Computed values

## a-In-Ga-O (In:Ga = 1:2) containing an O_i defect, mean over sites
HISS + transition-state theory with r2SCAN prefactors results
remark: a learned potential made the glass; not checked against measurements; it may sooner change its charge at some sites; a lower hop is often missed
log10(rate/s⁻¹) of the lowest-barrier onward hop of the spare oxide ion, q = -2, T = 100 °C: -2.3
log10(rate/s⁻¹) of the lowest-barrier onward hop of the spare oxide ion, q = -2, T = 250 °C: 2.2
log10(rate/s⁻¹) of the lowest-barrier onward hop of the spare oxide ion, q = -2, T = 400 °C: 4.7

## bare RuAl(110) surface, ordered monolayer of the phosphonic acid C12H11O3P (R-PO(OH)2 → RPO3H* + ½ H2, R = biphenyl-4-yl), 3.99 molecules per nm², 2 per cell
optB88-vdW on rev-vdW-DF2 geometries results
remark: not checked against measurements; r2SCAN+rVV10's magnetism here may be an artefact; noisy by about 0.05 eV
work function of the surface without the monolayer: 4.91 eV

## O diffusing outward at the Ru(0001) surface, the most weakly bound atom of an adsorbed layer of 10.5 O atoms/nm² (6 per cell), with the others left on the surface, from its most stable site 2.15 to 4.3 Å deep to that up to 2.15 Å deep
rev-vdW-DF2 results
remark: not checked against measurements
overall activation barrier E_a (not ZPE-corrected): 1.28 eV
barrier zero-point correction ΔZPE: -0.04 eV
pre-exponential factor at 300 °C: 9.5e+12 s⁻¹

## amorphous In-Zn oxide (In:Zn = 1:3), O atom (bonded to 2 In and 2 Zn; 2.63 Å from the defect) at an O vacancy (charge +2; the missing O was bonded to 1 In and 3 Zn; nearest metals Zn at 2.4 Å, In at 2.4 Å, Zn at 2.5 Å, Zn at 2.7 Å and Zn at 2.9 Å)
r²SCAN results
remark: such values missed their lab check; a learned potential made the glass
C_Q(¹⁷O): 4.78 MHz
η_Q: 0.69